Computed values

According to GFN1-xTB (tight binding), SnGe$_{2}$Si$_{5}$ (No. 25) (-3.6% isotropic strain within the (100) plane) has a volume of 23 Å³ per atom.